Computed values

BaZnOS in P63mc, no. 186 by DFT (r2SCAN) (remark: without LO-TO splitting) => highest zone-center phonon 607 cm-1
Ca3STe2 in I4/mmm, no. 139 by PET-OMat-S (machine-learned potential) => volume 29.7 Å³/atom